Simulation summary

We ran GGA-PBEsol on CoIr in P-6m2 (3 + 3 superlattice) and found that its ⟨ρλ⟩ (orientational average) is 6.333 10⁻¹⁶ Ω m², its in-plane ρ0 × λ (⊥ c) is 5.747 10⁻¹⁶ Ω m² and its ρλ along the c-axis is 7.957 10⁻¹⁶ Ω m².